DFT results

Crystal  System  Functional  Remark  Result
a-InGaZnO (In:Ga:Zn = 2:2:1)  O atom (bonded to 2 In, 1 Ga and 1 Zn; 3.70 Å from the defect) at interstitial H (charge +1; as a hydroxyl; nearest metals Zn at 2.3 Å, Zn at 2.5 Å, In at 2.7 Å, Ga at 2.9 Å and Ga at 3.0 Å)  r2SCAN meta-GGA  not checked against measurements; a learned potential made the glass; includes a lasting rearrangement of the glass; without the cell's charged background, about 0.2 eV higher per unit of positive charge; with the core hole its sign may differ  O 1s BE shift (initial state only) vs. mean O BE of the defect-free film 0.30 eV; initial-state ΔBE(O 1s) vs. the same atom without the defect 0.05 eV
amorphous InGaZnO4 (cooled at 270 K/ps)  In atom (bonded to 5 O; 3.96 Å from the defect) at interstitial H (charge -1; as H on metal; nearest metals In at 1.8 Å, In at 1.9 Å, In at 2.6 Å, Zn at 3.2 Å and In at 3.6 Å)  r2SCAN meta-GGA  such values missed their lab check, which had only other elements; a learned potential made the glass; usually not the lowest form at this charge  ¹¹⁵In quadrupolar coupling constant C_Q 233 MHz; EFG asymmetry parameter η 0.65
Si(100)-2×1 fully covered by Cl-Si-Si-Cl dimers  one impact of a neutral 25 eV Ar atom, incident along the normal, aimed at a point 0.1 Å from the middle of the widest gap between the top atoms, on a line that passes 1.90 Å from Si 1.2 Å below the top and 0.15 Å from Si 2.5 Å below the top, slab at 0 K, depths below the host's highest atom, negative above it  r²SCAN molecular dynamics  the slab is thin for this impact; one trajectory, not a mean  projectile depth d(t = 556 fs) 3.19 Å
perovskite SrTiO$_{3}$ with 4 Sr replaced by Ba in a supercell of 8 formula units  one quasi-random cell, (111) film at +2% biaxial strain, space group Cc, pseudocubic axes a ≤ b ≤ c  DFT (PBEsol)  the same calculation in r2SCAN+rVV10 missed its lab check; for one orientation of the dopants; the cell is polar, so this may be a frozen ferroelectric's response; r2SCAN+rVV10 missed a lab check of how strain shifts anatase's soft mode; omits the quantum motion that keeps real SrTiO3 non-polar  frequency of the soft mode polarized along a 140 1/cm; soft-mode frequency (E ∥ b) 127 1/cm; soft-mode frequency along the c axis 127 1/cm; a-axis soft-mode contribution normalized to the a-axis ionic dielectric constant 0.20; fractional soft-mode contribution to ε$_{ion}$ along b 0.23; soft-mode fraction of the ionic dielectric tensor component ε$_{ion}$,cc 0.23
gas-phase silylation Ta((CH3)3CN)(N(CH3)2)3 + Si2H6 → Ta((CH3)3CN)(N(CH3)2)2(SiH3) + SiH3N(CH3)2  -  r²SCAN-D4//ωB97X-D3(BJ)  not checked against measurements  enthalpy of reaction at 298 K 35.2 kJ mol⁻¹
bare (111)-oriented rhodium surface  Si atom (in C2H6Si; bonded to 2 C, and to 3 Rh of the surface) of reacted SiMe3Cl (split into C2H6Si (on Rh), CH3 (on Rh) and Cl (on Rh)), coverage 1.01 per nm²  RPBE ΔSCF on r²SCAN+rVV10 geometries  not checked against measurements; other products may be lower  Si 2p3/2 core-level shift relative to Si bonded to 3 C and Cl in gas-phase SiMe3Cl (adsorbate-free surface's work function added) -2.54 eV
amorphous SiO$_{2}$ film surface with an areal OH density of 4.1/nm²  reaction O-H* + HfCp2Cl2 → O-Hf(C5H5)2Cl* + HCl (HfCp2Cl2 = dichlorobis(cyclopentadienyl)hafnium) at a full inhibitor layer of bis(dimethylamino)dimethylsilane (bound by SiMe2(NMe2)2 + H* → SiC4H12N* + C2H7N; 2.1 per nm²), less one molecule per cell,, 1.45 nm² cell, gas at 10 Pa  transition-state theory on HSE06-D3(BJ)//r²SCAN+rVV10  not checked against measurements; one patch of a glass that a learned potential made; the reference layer relaxed to a lower form; the slab has a lower form; with estimated vibrations  Arrhenius activation energy E$_{a}$ with the adsorbed state as initial state, T = 250 °C 1.16 eV; log10 of the surface reaction rate constant relative to the adsorbed state, k in s⁻¹, T = 250 °C 0.6; log10 of the reverse rate constant in s⁻¹ at 250 °C 7.9; log10 of the reaction probability at 250 °C -8.6
gaseous AlMeCl  name: chloro(methyl)aluminium  CCSD(T)//ωB97X-D3(BJ)  not checked against measurements  vertical ionization potential 7.82 eV; EA (vertical) 1.21 eV; adiabatic electron affinity (AEA) 1.59 eV; E(neutral) − E(anion) at the anion's equilibrium geometry 1.94 eV